DFT results

Compound	Symmetry	System	measured	Functional	Result
Pr2NiGa12	P4/nbm	-	-	PBE	volume per atom 19 A^3/atom
Pb2SrHfO6	Fm-3m	-	-	revPBE	enthalpy of formation -1.6 eV/atom
trigonal Te	-	-	a = 4.457, c = 5.926 Å (hexagonal A8), density = 6.2 g/cm³ (trigonal, 298 K)	PBE+D3(BJ)	a-axis length 4.310 Å; lattice parameter c 5.975 Å; mass density 6.614 g/cm³; mean nearest-neighbor separation 2.917 Å; smallest first-neighbour distance of tellurium 2.917 Å; longest Te bond length in the first coordination shell 2.917 Å
BaAg2O2	P-3m1	-	-	AM05	enthalpy of formation -0.9 eV/atom
Zn5SeTe4	Imm2	-	-	TPSS	electron band mass 0.10 m₀
Ge2SbGaTe5	P3m1	+2% isotropic strain within the (0001) plane	-	rev-vdW-DF2	E_strained − E_unstrained 3.977 meV/atom; average of the two in-plane principal stresses (tension taken as positive) 1.206 GPa
LiBaGaP2	I-4m2	+1% [001] uniaxial strain	-	HSE06@PBE	theoretical direct band gap 1.260 eV
Ga2Al2SnO8	C2/m	-	-	HSE06@PBE	theoretical direct band gap 4.648 eV